Simulation summary

1. NbRh2Pd (P4/mmm): r2SCAN nearest-neighbour bond length d(Nb–Rh) 2.73 Å, nearest-neighbour bond length d(Rh–Pd) 2.73 Å
2. K2Li2CeO4 (C2/m): r2SCAN E_f -2.4 eV per atom
3. ScZn11Ge (C2/m): r2SCAN free-carrier plasma energy without interband screening 5.33 eV, lowest unscreened intraband plasma energy over electric-field directions 4.68 eV, energy of the lowest plasmon mode 12.98 eV, plasmonic quality factor −ε1/ε2 at 633 nm 0.24, solar absorptivity of the opaque material 29 %, T_lum (film thickness 10 nm) 10 %
4. Sc4Pt2AgAu (R-3m, #166): r2SCAN avg. Bader charge (Sc) 1.65 e, avg. Bader charge (Pt) -2.02 e, avg. Bader charge (Ag) -0.98 e, avg. Bader charge (Au) -1.58 e